First-principles data

NbW<sub>3</sub> [Cmmm, No. 65]; DFT (PBEsol); lattice parameter a: 3.176 angstrom; b lattice parameter: 4.491 angstrom; lattice constant c: 9.020 angstrom; mass density: 16.64 g cm⁻³; nearest-neighbor distance averaged over all atoms: 2.727 angstrom; shortest interatomic contact: 2.719 angstrom
Hg2Zn3S4Se [R3m], (11-20) surface, 4.0 Å film; hybrid DFT (HSE06); theoretical E<sub>g</sub>: 2.87 eV
MgZnSe2 [P3m1]; DFT (LDA); theoretical E<sub>g</sub>: 1.58 eV
Sn<sub>2</sub>PbO<sub>4</sub> [P4<sub>2</sub>/mbc, No. 135]; DFT (PBE); CBM effective mass: 0.24 m_e
NiCu<sub>3</sub>(11-20) [R-3m, No. 166], 3.7-Å-thick slab; MACE-MPA-0 (machine-learned potential); surface energy γ: 1.74 J/m²
1T-HfS<sub>2</sub>, ultrathin sheet, 4-layer stack; PBE+D3(BJ); VBM depth below vacuum: 6.31 eV
ordered Si<sub>1.25</sub>Ge<sub>1.75</sub>N<sub>4</sub> [P1, No. 1]; DFT (PBEsol) (remark: doubtful: it includes the strain energy of another functional's geometry); ΔH<sub>f</sub>: -0.69 eV per atom
WMoGeSi<sub>3</sub> [Amm2, No. 38]; DFT (LDA) (remark: doubtful: it includes the strain energy of another functional's geometry); ΔH<sub>f</sub>: -0.39 eV per atom
MnFePtNi [P4mm], (110) surface, 5.7 Å film; DFT (PBEsol); surface energy γ: 2.30 J/m²
HfWO<sub>4</sub>(001) [P2<sub>1</sub>, No. 4], 10.3-Å-thick slab; LAK (remark: doubtful: it includes the strain energy of another functional's geometry); surface energy γ: 2.37 J/m²
Al<sub>3</sub>As<sub>2</sub>Sb [P3m1, No. 156], neutral As on the Sb site (AsSb) (site 2 of 2), 36 atoms per supercell; HSE06@PBE; theoretical largest energy gap near the Fermi level: 1.081 eV; theoretical highest occupied to lowest unoccupied eigenvalue gap: 1.081 eV
TiNiSi<sub>2</sub> [P4/mmm, No. 123], neutral vacant Ti site (VTi), 32 atoms per supercell; DFT (PBEsol); average nearest-neighbor outward relaxation at the defect site: -0.116 angstrom; largest displacement magnitude among host-lattice atoms: 0.124 angstrom
HfZrTiSe6 [R3], sheet, 2 layers; PBE+D3(BJ); cleavage energy: 0.49 J/m²
B1 ZnO(110), 12.1-Å-thick slab; DFT (r2SCAN); nearest-neighbor distance averaged over all atoms: 2.066 angstrom; height difference between the highest and lowest nuclei in the film: 10.47 angstrom; shortest interatomic contact: 2.025 angstrom
Ba<sub>2</sub>PbAs<sub>2</sub>O<sub>8</sub> [P1, No. 1]; DFT (PBE); orientationally averaged effective hole mass (harmonic average): 1.708 m_e
ordered Hf<sub>0.5</sub>Zr<sub>0.5</sub>O<sub>2</sub>(010) [P2<sub>1</sub>/m, No. 11], 3.6-Å-thick slab; DFT (PBE); surface energy γ: 0.81 J/m²
Mo<sub>3</sub>CrN<sub>4</sub> [P-6m2, No. 187]; rev-vdW-DF2 (remark: doubtful); density of states within about 0.4 eV of the Fermi energy: 0.555 states/eV per atom
zinc-blende GaSb(110) [F-43m, No. 216], 17.3-Å-thick slab; DFT (PBEsol); nearest-neighbor distance averaged over all atoms: 2.639 angstrom; height difference between the highest and lowest nuclei in the film: 15.68 angstrom; shortest interatomic contact: 2.622 angstrom
FeCo<sub>2</sub>Ni(100) [I-4m2, No. 119], 5.2-Å-thick slab; WC; density of states within about 0.2 eV of the Fermi energy: 1.112 states/eV per atom; spin polarization around the Fermi energy: -71.96 %; highest spin moment of any atom: 2.942 μB
InBAlAs3 [Imm2, No. 44], (100) surface, 7.6 Å thick film; hybrid DFT (HSE06) (remark: doubtful: the step to a band edge, which was taken from another method's bands, may not hold here); electron affinity: 4.28 eV
Pb4SeSTe2 [P4/mmm]; hybrid DFT (HSE06); theoretical E<sub>g</sub>: 0.51 eV
InAl<sub>2</sub>SbAs<sub>2</sub>(100) [Imm2, No. 44], 4.2-Å-thick slab; hybrid DFT (HSE06); electron affinity: 3.38 eV
Pd<sub>3</sub>PtS<sub>4</sub> [Fmmm, No. 69]; DFT (r2SCAN); θ<sub>D</sub>^el: 236.2 K
C54 TiGe<sub>2</sub>(010) [Fddd, No. 70], 4.3-Å-thick slab; r²SCAN+rVV10 (remark: doubtful: it includes the strain energy of another functional's geometry); surface energy γ: 1.65 J/m²
delafossite AgInO<sub>2</sub>(11-20), 9.8-Å-thick slab; DFT (r2SCAN); VBM depth below vacuum: 5.21 eV
CaCdSn<sub>4</sub>Cu<sub>2</sub>O<sub>8</sub> [I4mm, No. 107]; r²SCAN+D3(BJ) (remark: doubtful); density of states within about 0.4 eV of the Fermi energy: 0.220 states/eV per atom
vysotskite (PdS) [P42/m], neutral Pd vacancy (site 1 of 3), 32-atom cell; DFT (r2SCAN); theoretical largest energy gap near the Fermi level: 0.200 eV; theoretical highest occupied to lowest unoccupied eigenvalue gap: 0.000 eV; vs experiment: PdS (P42/m): band gap = 1.6 eV (approximate, n-type)
KNaGa2Te4 [I422]; DFT (PBEsol); orientationally averaged effective hole mass (harmonic average): 0.501 m_e; arithmetic mean of the Voigt and Reuss shear moduli: 12.87 GPa; VRH-averaged elastic modulus E: 32.51 GPa; single-crystal elastic constant C11: 34.60 GPa; single-crystal elastic constant C12: 18.29 GPa; single-crystal elastic constant C13: 9.38 GPa
MgYRu [Cmcm, No. 63]; PET-OMAD-S (machine-learned potential) (remark: doubtful: it relaxed to a cell whose proportions differ from the given one's by over 8%; without LO-TO splitting); highest phonon wavenumber at q = 0 (without LO–TO splitting): 388 cm^-1
MgBrI [P3m1, No. 156], ultrathin sheet, 3-layer stack; DFT (LDA) (remark: doubtful); VBM depth below vacuum: 6.26 eV
TiW<sub>2</sub> [Fmmm, No. 69]; DFT (LDA) (remark: doubtful: it includes the strain energy of another functional's geometry); ΔH<sub>f</sub>: -0.05 eV per atom
matlockite (PbFCl), (100) surface plane, 10.0-Å-thick slab; DFT (LDA); nearest-neighbor distance averaged over all atoms: 2.563 angstrom; height difference between the highest and lowest nuclei in the film: 7.989 angstrom; shortest interatomic contact: 2.280 angstrom